First-principles data

Mg2NbO6Sc [#225] | SCAN+rVV10 | volume 12.4 Å³ per atom
Au4In3Sb2Sn3 [#160] | HSE06 | density of states within about 0.4 eV of the Fermi level 0.376 states/eV per atom